DFT results

monoclinic B4Si4Ge4As3P (space group P2) was studied in r²SCAN, where its mixing energy relative to BSiGeAs and BSiGeP in the P-4 structure equals 3.926 meV atom⁻¹.